Calculated properties

| Compound | Symmetry | Case | Functional | Result |
|---|---|---|---|---|
| barium manganese trioxide (BaMnO3) | No. 160 | neutral O vacancy (site 1 of 3), 30-atom host supercell | HSE | calculated maximum gap around the Fermi energy 2.835 eV; calculated E_LUMO − E_HOMO 2.835 eV; total spin magnetic moment of the cell 6 μB; maximum site-projected spin moment 3.258 μB |
| Rb2KRhCl6 | No. 164 | neutral Rh interstitial, 30-atom host supercell | r²SCAN | calculated maximum gap around the Fermi energy 0.531 eV; calculated E_LUMO − E_HOMO 0.183 eV |